Computed values

cubic intermetallic Ir$_4$ZnSn$_7$ in Fd$\bar{3}$m, no. 227, dopants far apart
functional: HSE06
remark: doubtful
electronic density of states near the Fermi level (within about 0.4 eV): 0.433 states/eV per atom

orthorhombic intermetallic AuCu$_2$Zn in Pmm2, no. 25, Ag dopant on a Zn site (Ag$_{\mathrm{Zn}}$), 1 in every 8 substituted
functional: PBEsol
electronic density of states near the Fermi level (within about 0.4 eV): 0.290 states/eV per atom

cubic intermetallic Zr$_6$AgIn in Pm$\bar{3}$, no. 200, Mg dopant on an In site (Mg$_{\mathrm{In}}$), 1 in every 4 substituted
functional: r2SCAN
electronic density of states near the Fermi level (within about 0.4 eV): 0.973 states/eV per atom

Y2FePt3Ge4 in P-4m2, neutral Y-on-Pt antisite (4-fold site), 30-atom cell
functional: r2SCAN
electronic density of states near the Fermi level (within about 0.4 eV): 0.420 states/eV per atom
spin polarisation of the electronic states near the Fermi level: -16.30 %
maximum atom-resolved spin moment: 2.882 μ_B

hexagonal intermetallic NbAuAl in P$\bar{6}$m2, no. 187, Ga dopant on an Al site (Ga$_{\mathrm{Al}}$), 1 in every 12 substituted
functional: r2SCAN
electronic density of states near the Fermi level (within about 0.4 eV): 0.576 states/eV per atom

monoclinic intermetallic Ca$_3$Pd$_2$Au$_7$ in C2/m, no. 12, Sr dopant on a Ca site (Sr$_{\mathrm{Ca}}$) (20-fold site), 1 in every 9 substituted
functional: HSE06
electronic density of states near the Fermi level (within about 0.4 eV): 0.297 states/eV per atom

LiRhGa2 in Fm-3m
functional: PBEsol
electronic density of states near the Fermi level (within about 0.4 eV): 0.364 states/eV per atom

AlB2-type YSi$_2$, Na dopant on a Si site (Na$_{\mathrm{Si}}$), Na doping level: 2.78%
functional: r2SCAN+D3(BJ)
electronic density of states near the Fermi level (within about 0.4 eV): 0.490 states/eV per atom

tetragonal intermetallic SrY$_3$In$_4$ in P4/mmm, no. 123, neutral Y antisite on the In site (Y$_{\mathrm{In}}$), calculated in a cell of 32 atoms
functional: r2SCAN-L
electronic density of states near the Fermi level (within about 0.4 eV): 0.743 states/eV per atom

monoclinic Si$_8$Ge$_5$CSn$_2$ in Pm, no. 6
functional: r2SCAN
electronic density of states near the Fermi level (within about 0.4 eV): 0.104 states/eV per atom
formation energy referenced to the R3m phases of Si$_4$C$_3$Sn and Si$_4$Ge$_3$Sn: 118.6 meV per atom

CaRhAl5 in P4/mmm, Na substituting for Ca, 1 in 4
functional: rVV10+SOC
remark: doubtful
electronic density of states near the Fermi level (within about 0.4 eV): 0.371 states/eV per atom

orthorhombic Ga$_4$N$_2$PSb in Pmm2, no. 25
functional: r2SCAN
electronic density of states near the Fermi level (within about 0.4 eV): 0.156 states/eV per atom